Calculated properties

Mo₄RuCo intermetallic (R-3m) was studied in PET-OMat-S (machine-learned potential) (remark: without LO-TO splitting), where its highest-frequency Γ mode without LO–TO splitting equals 231 cm^-1.
MgSc₂C₂ (magnesium scandium carbide) (P-6m2) (+1% equibiaxial strain in (0001), other strain components zero) was studied in AM05 (remark: without LO-TO splitting), where its highest-frequency Γ mode without LO–TO splitting equals 583 cm^-1.